We ran Boltzmann equation in r²SCAN+rVV10 on K2Ba2O3 (space group R-3m) (temperature: 300, grain: 20) and found that its mean relative phonon linewidth at 300 K (BTE, r2SCAN) is 8.16 %. We ran Meep, on r²SCAN on ZrPdSb (space group Pnma) and found that its wire grid polarizer contrast ratio at 365 nm is 29.0 dB and its transmittance of the wire-grid polariser at a wavelength of 365 nm is 65 %.